{"formula": "reaction Ru(EtCp)(dmpd)(g) + 4 CH3CH2OH(g) → Ru(s) + 4 CH3CHO(g) + 7 C2H4(g)", "case": "dmpd: 2,4-dimethylpentadienyl", "xc": "ωB97M-V with measured sublimation enthalpies", "remark": "this method missed its lab check", "ΔHr at 298 K [eV]": 5.09}
{"formula": "reaction Rh(acac)3(g) + 3/2 SiH4(g) → Rh(s) + 3/2 SiH3OC(CH3)(CHC(CH3)(O))(g) + 3/2 Hacac(g)", "case": "Hacac: acetylacetone (enol), acac: acetylacetonate", "xc": "ωB97M(2) with measured sublimation enthalpies", "remark": "the same calculation in ωB97M-V missed its lab check", "ΔHr at 298 K [eV]": -1.03}
{"formula": "the reaction AlH3(N(CH3)3)(g) + 1/2 [RhCl3]2(g) → RhAl(s) + N(CH3)3(g) + 3 HCl(g)", "xc": "ωB97M-V with measured sublimation enthalpies and rev-vdW-DF2's formation energy of the solid", "remark": "this method missed its lab check", "ΔHr at 298 K [eV]": -4.55}
{"formula": "reaction Ni(Me-amd)2(g) + 5 AlH3(N(CH3)3)(g) → NiAl3(s) + 2 AlH2(Me-amd)(g) + 5 N(CH3)3(g) + 11/2 H2(g)", "case": "Me-amd: N,N'-dimethylacetamidinate", "xc": "CCSD(T) with measured sublimation enthalpies and rev-vdW-DF2's formation energy of the solid", "ΔHr at 298 K [eV]": -3.12}
{"formula": "reaction MoI4(gas) + 4/3 SiH3CH3(gas) ⟶ Mo(solid) + 4/3 SiI3CH3(gas) + 2 H2(gas)", "xc": "ωB97M-V with measured sublimation enthalpies", "remark": "this method missed its lab check", "ΔHr at 298 K [eV]": -3.17}
{"formula": "reaction Ir(acac)3(g) + 3/2 Si2H6(g) → Ir(s) + 3 SiH3OC(CH3)(CHC(CH3)(O))(g)", "case": "acac: acetylacetonate", "xc": "ωB97M-V with measured sublimation enthalpies", "remark": "this method missed its lab check", "ΔHr at 298 K [eV]": -2.22}
{"formula": "reaction Ni(iPr-amd)2(g) + SiH2Cl2(g) → NiSi(s) + 2 CH3CH(CH3)NCCH2(g) + 2 CH3CN(g) + C2H2(g) + 4 H2(g) + 2 HCl(g)", "case": "iPr-amd: N,N'-diisopropylacetamidinate", "xc": "ωB97M-V with measured sublimation enthalpies and rev-vdW-DF2's formation energy of the solid", "remark": "this method missed its lab check", "ΔHr at 298 K [eV]": 7.97}
{"formula": "reaction WF6(g) + 3/2 SiH3CH3(g) → W(s) + 3/2 SiF4(g) + 9/4 H2(g) + 3/2 CH3(g)", "xc": "ωB97M-V with measured sublimation enthalpies", "remark": "this method missed its lab check", "ΔHr at 298 K [eV]": -3.07}